- CdAu$_3$ [I4/mmm]: r²SCAN density ρ 16.12 g/cc, average nearest-neighbor distance 2.944 angstrom, lattice parameter a 4.163 angstrom, c lattice constant 8.360 angstrom, average Cd-site bond length (12 nearest neighbors) 2.948 angstrom